Calculated properties

Ni3In2Sn [P6/mmm] was studied in DFT (r2SCAN), where its phonon resistivity ρph perpendicular to c at T = 300 K equals 18.56 μΩ·cm, its phonon-limited resistivity along the c axis at 300 K equals 4.597 μΩ·cm, its electron-phonon coupling parameter equals 0.204 and its electron MFP at 300 K equals 14.44 nm.

Within OFR2, In₃RuMg₂ [R-3m] is found to have a V/N of 20.6 Å^3/atom.

ZnIn₂GeN₄ [Pm] was studied in DFT-PBEsol, where its calculated band gap Eg equals 0.00 eV.

PdPtLa₂P₂ [P-6m2] was studied in DFT (r2SCAN), where its average DOS within approximately ±0.2 eV of the Fermi level equals 0.285 states/eV per atom.